Formula  Case  Functional  Remark  Log10 of the uptake rate on hydroxylated Si over that on HfO2 (250 °C)
Si(100)-(2×1), with one OH and one H on each dimer, and every OH on the same side of the row versus amorphous HfO2 with 6.7 OH per nm²  initial uptake of MoO2Cl2 after the inhibitor (dimethylamino)trimethylsilane (100 Pa; a layer with a one-molecule gap in each cell wherever it stays), partial pressure of the precursor: 10 Pa  transition-state theory on HSE06-D3(BJ)//r²SCAN+rVV10 (no better than guessing on published processes)  r2SCAN+rVV10 missed its lab check on sticking probabilities; first steps on ideal surfaces, not a film's selectivity; one patch of a glass that a learned potential made; this approach missed its lab check on selectivity; uptake on hydroxylated Si is rough  -4.7